PBEsol run on Mn3B2 [P4/mbm], neutral Mn vacancy (4-fold site), 40-atom cell finished: DOS within ~0.4 eV of E_F = 0.905 states/eV per atom, spin polarisation near the Fermi level = 30.63 %, total spin moment per cell = 27.13 Bohr magnetons, maximum local spin moment = 1.293 Bohr magnetons
r²SCAN+D3(BJ) run on bulk Janus 2H-MoSSe, 2D sheet, 3-layer stack (remark: doubtful) finished: VBM depth below vacuum = 6.02 eV
r²SCAN run on tetragonal Zr₂WGe₂ [P4/mbm] finished: lattice constant a = 6.816 Å, unit-cell parameter c = 3.824 Å, density = 9.563 g/cm³, average nearest-neighbor distance = 2.623 Å, minimum atomic pair distance r_min = 2.545 Å
BLYP run on monoclinic KPO₂H₂ [C2/c] finished: theoretical largest energy gap near the Fermi level = 5.307 eV, theoretical E_gap (HOMO-LUMO) = 5.307 eV
r²SCAN run on rhombohedral Co₃Ni [R3̄m], (112̄0) surface plane, film thickness 4.9 Å finished: theoretical band gap E_g = 0.00 eV
r²SCAN+rVV10 run on monoclinic Cu₂HgSnSSe₃ [Cm], Cl replacing Se (site 1 of 2), 1 in every 12 substituted finished: theoretical E_gap (HOMO-LUMO) = 0.000 eV
rVV10 run on trigonal LiZrMn₂Se₆ [P3̄m1], neutral Li-on-Mn antisite defect, 30-atom cell, μ_i = μ_i(pure element) finished: E_form = -0.61 eV
r²SCAN run on cubic NbW₂Mo [F4̄3m] finished: lattice constant a = 6.384 Å
SCAN+rVV10 run on tetragonal CaNiGe [P4/nmm] finished: DOS within ~0.2 eV of E_F = 0.687 states/eV per atom
EV93 run on K2PdCd2Cl8 [C2/m] (remark: doubtful) finished: hole effective mass (harmonic mean over directions) = 5.891 m_e
r²SCAN+D3(BJ) run on tetragonal Au₂BrI [P4₂cm], 2D sheet, 4-layer stack finished: hole effective mass (harmonic mean over directions) = 0.421 m_e
HSE06 run on orthorhombic Nb₈As₃P₅ [Amm2], neutral vacant P site (site 1 of 4), 32-atom simulation cell finished: theoretical E_gap (HOMO-LUMO) = 0.000 eV
PBEsol run on VIrGa, (10-10) film, about 12 Å thick (on the ordered crystal's own axes), with Al for the outermost Ga finished: average nearest-neighbor distance = 2.524 Å, thickness between the outermost atoms = 10.49 Å, substituent–host NN distance in the slab = 2.553 Å
HSE06 run on hexagonal Mg₃BN₃ [P6₃/m], neutral vacant Mg site, 28-atom cell, μ_i = μ_i(pure element) finished: E_form = 5.21 eV
PBEsol run on rhombohedral BaBiO₃ (remark: doubtful: the average over energy may be far from the value at the Fermi level itself, and can even change the other way) finished: DOS within ~0.4 eV of E_F = 0.079 states/eV per atom
PBEsol run on rhombohedral Ba₄Zn₂In [R3̄m] (remark: without LO-TO splitting) finished: highest optical phonon frequency at Γ = 103 cm-1